Simulation summary

DFT (PBEsol) gives CaZrSeO6 (P312) ((11-20) plane strained biaxially by +1.6%) a ΔE vs. the undeformed cell of 2.691 meV atom⁻¹ and a mean in-plane stress σ_∥ (positive = tensile) of 2.341 GPa.
DFT (PBEsol) gives intermetallic AlGa (R-3m) ((0001) plane strained biaxially by -0.5%) (remark: doubtful: the k-mesh, or the interpolation on it, may be too coarse) a ΔE vs. the undeformed cell of 0.347 meV atom⁻¹ and a mean in-plane stress σ_∥ (positive = tensile) of -0.637 GPa.
CHGNet 0.3.0+D3(BJ) (machine-learned potential) predicts that Zn2Si2PSb2As (C2) ((001) plane strained biaxially by +3%) (remark: doubtful: it relaxed to a cell whose proportions differ from the given one's by over 8%) has a ΔE vs. the undeformed cell of 3.323 meV atom⁻¹ and a mean in-plane stress σ_∥ (positive = tensile) of 0.844 GPa.
PET-MAD-S 1.6 (machine-learned potential) predicts that the rhodium zinc antimonide Rh3Zn2Sb (P-3m1) (-0.8% [11-20] uniaxial strain) has a ΔE vs. the undeformed cell of 0.414 meV atom⁻¹ and a uniaxial stress σ (positive in tension) of -1.156 GPa.
MACE-MPA-0 (machine-learned potential) gives the yttrium gold silicide Y2Au3Si (Pmm2) ((100) plane strained biaxially by +0.5%) a ΔE vs. the undeformed cell of 0.669 meV atom⁻¹ and a mean in-plane stress σ_∥ (positive = tensile) of 1.004 GPa.
PET-MAD-S 1.6+D3(BJ) (machine-learned potential) predicts that YTaO4 (Cmc21) (-3% uniaxial strain along [001]) has a ΔE vs. the undeformed cell of 7.750 meV atom⁻¹ and a uniaxial stress σ (positive in tension) of -6.148 GPa.
DFT (PBEsol) gives eta-AuSn4 (Ccce) (under uniaxial strain of +3% in the [010] direction, other dimensions fixed) (remark: doubtful) a ΔE vs. the undeformed cell of 5.202 meV atom⁻¹.
r2SCAN+D3(BJ) predicts that the hafnium sulfide HfS3 (P2_1/m) (under uniaxial strain of +1% in the [010] direction, other dimensions fixed) has a ΔE vs. the undeformed cell of 0.980 meV atom⁻¹ and a uniaxial stress σ (positive in tension) of 1.671 GPa.
r2SCAN meta-GGA gives the indium sulfide In6S7 (P2_1/m) ((001) plane strained biaxially by +1.5%) a ΔE vs. the undeformed cell of 2.565 meV atom⁻¹ and a mean in-plane stress σ_∥ (positive = tensile) of 1.208 GPa.
SCAN gives MgZnS2 (P-4m2) (+1.5% biaxial strain in the (001) plane) a ΔE vs. the undeformed cell of 2.409 meV atom⁻¹ and a mean in-plane stress σ_∥ (positive = tensile) of 1.229 GPa.
PET-OMAD-S (machine-learned potential) gives the calcium magnesium palladium silicide CaMgPd2Si2 (P-3m1) (-0.5% [11-20] uniaxial strain) a ΔE vs. the undeformed cell of 0.249 meV atom⁻¹ and a uniaxial stress σ (positive in tension) of -0.862 GPa.
SevenNet-0 (machine-learned potential) gives CdMg7S6Se2 (P3m1) ((0001) plane strained biaxially by +2%) a ΔE vs. the undeformed cell of 5.607 meV atom⁻¹ and a mean in-plane stress σ_∥ (positive = tensile) of 1.794 GPa.
PET-OMat-S (machine-learned potential) predicts that GdAg2In (Fm-3m) (+6.75% shear strain between [110] and [001]) has a ΔE vs. the undeformed cell of 10.59 meV atom⁻¹ and a shearing stress of 2.360 GPa.
PET-OMAD-S (machine-learned potential) gives intermetallic CuNi2AuIn2 (Cmmm) (+3% [001] uniaxial strain) a ΔE vs. the undeformed cell of 7.460 meV atom⁻¹ and a uniaxial stress σ (positive in tension) of 4.671 GPa.
DFT (PBEsol) gives La3Cu3Bi4 (I-43d) (+2% uniaxial strain along [110]) a ΔE vs. the undeformed cell of 3.411 meV atom⁻¹ and a uniaxial stress σ (positive in tension) of 2.205 GPa.
PET-OMat-S (machine-learned potential) predicts that intermetallic Pt5Sn2 (P4/mmm) (-1% [110] uniaxial strain) has a ΔE vs. the undeformed cell of 0.999 meV atom⁻¹ and a uniaxial stress σ (positive in tension) of -1.842 GPa.
GFN1-xTB (tight binding) predicts that Ga6NP5 (P3m1) ((0001) plane strained biaxially by +0.5%) has a ΔE vs. the undeformed cell of 0.505 meV atom⁻¹ and a mean in-plane stress σ_∥ (positive = tensile) of 0.762 GPa.
PET-OMat-S (machine-learned potential) gives intermetallic HfTa2W8 (C2/m) (+1.5% [001] uniaxial strain) a ΔE vs. the undeformed cell of 2.945 meV atom⁻¹ and a uniaxial stress σ (positive in tension) of 3.683 GPa.
rev-vdW-DF2 gives Ge2Sb2Se5 (P-3m1) (-1% [1-100] uniaxial strain) a ΔE vs. the undeformed cell of 0.515 meV atom⁻¹ and a uniaxial stress σ (positive in tension) of -0.531 GPa.
EAM (force field) gives intermetallic TiFe3Al2 (P4/mmm) ((001) in-plane biaxial strain of -3.6%, no out-of-plane cell relaxation) a ΔE vs. the undeformed cell of 27.72 meV atom⁻¹ and a mean in-plane stress σ_∥ (positive = tensile) of -10.72 GPa.
r2SCAN meta-GGA gives Cu2ZnSnS4 (I-4) (+2.4% biaxial strain in the (110) plane) a ΔE vs. the undeformed cell of 9.455 meV atom⁻¹ and a mean in-plane stress σ_∥ (positive = tensile) of 3.210 GPa.
r2SCAN meta-GGA predicts that CaPt2GaPb (P4/nmm) (-0.8% biaxial strain in the (001) plane) (remark: doubtful) has a ΔE vs. the undeformed cell of 0.498 meV atom⁻¹.
PET-OMAD-S (machine-learned potential) predicts that the hafnium niobium palladium silicide HfNb2Pd15Si3 (Cmmm) (+1.6% [010] uniaxial strain) has a ΔE vs. the undeformed cell of 2.505 meV atom⁻¹ and a uniaxial stress σ (positive in tension) of 3.242 GPa.
r2SCAN meta-GGA gives the ruthenium indium oxide RuInO4 (P2_1/c) ((001) plane strained biaxially by +3%) (remark: doubtful) a ΔE vs. the undeformed cell of 15.67 meV atom⁻¹.
PET-MAD-S 1.6 (machine-learned potential) predicts that SnSi4 (I-4m2) (+2% biaxial strain in the (001) plane) has a ΔE vs. the undeformed cell of 6.747 meV atom⁻¹ and a mean in-plane stress σ_∥ (positive = tensile) of 2.343 GPa.
DFT (PBEsol) predicts that the niobium phosphide NbP2 (C2/m) ((001) plane strained biaxially by +2%) has a ΔE vs. the undeformed cell of 11.62 meV atom⁻¹ and a mean in-plane stress σ_∥ (positive = tensile) of 5.522 GPa.
r2SCAN meta-GGA predicts that wurtzite InAs ([0001], [1-100] shear strain component = +6.75%) has a ΔE vs. the undeformed cell of 9.349 meV atom⁻¹ and a shearing stress of 1.550 GPa.
r2SCAN meta-GGA predicts that the yttrium tantalum oxide YTa7O19 (P-6c2) ((0001) plane strained biaxially by +1%) has a ΔE vs. the undeformed cell of 3.448 meV atom⁻¹ and a mean in-plane stress σ_∥ (positive = tensile) of 4.351 GPa.
r2SCAN meta-GGA predicts that the lanthanum copper silver silicide LaCuAg3Si2 (Amm2) ((001) plane strained biaxially by -1.5%) (remark: doubtful) has a ΔE vs. the undeformed cell of 3.152 meV atom⁻¹.
PET-MAD-S 1.6 (machine-learned potential) predicts that Ge6Se5Te (C2/m) (+1.5% [100] uniaxial strain) has a ΔE vs. the undeformed cell of 0.875 meV atom⁻¹ and a uniaxial stress σ (positive in tension) of 0.771 GPa.
r2SCAN meta-GGA gives hexagonal InN ([1-100], [11-20] shear strain component = +1.12%) a ΔE vs. the undeformed cell of 0.346 meV atom⁻¹ and a shearing stress of 0.633 GPa.
BEEF-vdW gives HfTiGe2O8 (Imm2) (+0.75% biaxial strain in the (001) plane) a ΔE vs. the undeformed cell of 0.999 meV atom⁻¹ and a mean in-plane stress σ_∥ (positive = tensile) of 2.280 GPa.